Q: What does r²SCAN+rVV10 give for RbBiSiS4 (10-2) (P2_1/c) (outermost layer Bi, subsurface 2 S)?
A: The mean tensile surface stress (τ_11 + τ_22)/2 is 0.0 N/m.

Task: estimate the r2SCAN meta-GGA result for CoAuS2 (01-12) (R-3m) (outermost layer S, subsurface CoAu).
Answer: mean tensile surface stress (τ_11 + τ_22)/2 0.3 N/m

Task: estimate the r2SCAN meta-GGA result for EuPt2 (100) (Fd-3m) (outermost layer a half-occupied layer of Eu, subsurface 2 Pt).
Answer: mean tensile surface stress (τ_11 + τ_22)/2 1.4 N/m

Task: estimate the r2SCAN meta-GGA result for hexagonal diamond Si (0001) (outermost layer Si, subsurface Si).
Answer: mean tensile surface stress (τ_11 + τ_22)/2 -0.8 N/m